Simulation summary

At the GGA-PBEsol level, wurtzite-type ZnO with cadmium substituted on 8.33% of the cation sites ((0001) film, in-plane biaxial strain +1%, a single quasi-random Zn44Cd4O48 configuration) (remark: not checked against measurements; the gap is narrow, which makes responses unsure) shows a static dielectric constant perpendicular to c at fixed strain of 10.77 and an ε33^S (static) of 11.63.